DFT results

Within HSE06@PBE, AlBP$_{2}$ (P$\bar{4}$m2, #115) is found to have a theoretical E$_{gap}$ of 1.33 eV.
delafossite CuInO$_{2}$ (R$\bar{3}$m, #166) was studied in GGA-PBE, where its theoretical E$_{gap}$ equals 0.25 eV.